a 4-layer stack of GaSe in AbbA BccB CbbC BaaB stacking, sites lettered from the bottom, anions in capitals | rev-vdW-DF2 (remark: not checked against measurements; sensitive to the choice of valence shells) | interlayer binding energy E_b per interface 15.59 meV/Å^2
parallel bilayer of CdI2-type CaCl2 sliding from AbC AbC to AbC BcA stacking, stacking written from the bottom layer up, anion sites capitalized | DFT (LDA) (remark: not checked against measurements; the LDA lacks long-range dispersion) | interlayer binding energy (in AbC BcA stacking) 7.40 meV/Å²
a 5-layer stack of MoS2 in AbA BcB CbC BcB CaC stacking, sites lettered from the bottom, anions in capitals | rev-vdW-DF2 (remark: not checked against measurements; this method probably binds layers somewhat too strongly) | interlayer binding energy E_b per interface 22.71 meV/Å^2
PtSe2 monolayer on a polar CuBiP2Se6 monolayer, polar layer strained into a √3×√3 on 1×1 coincidence cell at 30° rotation, its side without copper facing PtSe2 and its dipole pointing the opposite way | rev-vdW-DF2 (remark: not checked against measurements; sensitive to the choice of valence shells) | interlayer binding energy E_b 19.21 meV/Å^2 | van der Waals gap (distance between facing atomic planes) 3.080 angstrom
bilayer of BiTeI (I-Bi-Te from the bottom) on BiTeI (Te-Bi-I from the bottom) sliding from AbC AbC to AbC BcA stacking, stacking written from the bottom layer up, anion sites capitalized | optB86b-vdW (remark: not checked against measurements; sensitive to the choice of valence shells) | interlayer binding energy for AbC AbC stacking 16.45 meV/Å^2 | barrier for layer sliding away from the AbC AbC registry 19.49 meV per unit cell | energy barrier per unit area for interlayer sliding away from AbC AbC stacking 1.194 meV/Å^2 | sliding barrier out of AbC BcA stacking 16.19 meV per unit cell | theoretical interlayer shear strength, sliding out of AbC AbC stacking 236 MPa
a bilayer of α-In2Se3-type In2S3 (fourfold side up) on α-In2Se3-type In2S3 (fourfold side down) sliding from AbBcA BaCcB to AbBcA CbAaC stacking, sites lettered from the bottom, anions in capitals | optB86b-vdW (remark: not checked against measurements; a layer's own planes slip at some shifts, so it may keep its form only by symmetry; this method probably binds layers somewhat too strongly) | interlayer binding energy E_b 19.88 meV/Å^2
HfS2 monolayer on a polar CuGaP2Se6 monolayer, polar layer strained into a √3×√3 on 1×1 coincidence cell at 30° rotation, its side without copper facing HfS2 and its dipole pointing the opposite way | r²SCAN+rVV10 (remark: not checked against measurements) | interlayer binding energy E_b 16.88 meV/Å^2 | van der Waals gap (distance between facing atomic planes) 3.180 angstrom | V(top vacuum) − V(bottom vacuum) -0.427 V | charge transfer in electrons from the polar layer to HfS2 2.25 ×10¹² cm⁻²
3-layer stack of α-In2Se3 (fourfold side down) in AbBcA CaAbC BcCaB stacking, stacking written from the bottom layer up, anion sites capitalized | DFT (LDA) (remark: not checked against measurements; rough, as the gap is nearly or fully closed; the LDA lacks long-range dispersion) | interlayer binding energy E_b per interface 11.65 meV/Å^2